First-principles data

Calculations on Al2In4N3P3 (Cm) with optB88-vdW (remark: doubtful: it includes the strain energy of another functional's geometry) yield a mixing enthalpy with respect to P3m1 Al₂NP and P3m1 In₂NP of -14.91 meV/atom.